Calculated properties

compound, space group, theory, net spin moment [μB/atom]
HfCrCuS4, "P2, No. 3", r²SCAN, 0.0
Ga2CrNb3C2, "P3m1, No. 156", r²SCAN, 0.3
Co2YLa2, "C2/c, No. 15", r²SCAN, 0.0
CrAgP2Se6, "C2, No. 5", r²SCAN+rVV10, 0.3
AgPt2O6, P-31m, r²SCAN, 0.0
SnTiSc2C, "P4/mmm, No. 123", r²SCAN, 0.0
Pd3Ni, "Cmcm, No. 63", r²SCAN, 0.5
CrMo4V4, "I4/mmm, No. 139", r²SCAN, 0.0
Na4PaF10, P4/m, r²SCAN, 0.0
GdScO2, R-3m, r²SCAN, 0.0
NiPt15Zn4, P4/mmm, r²SCAN, 0.0
CdLiK2F6, "Fm-3m, No. 225", r²SCAN, 0.1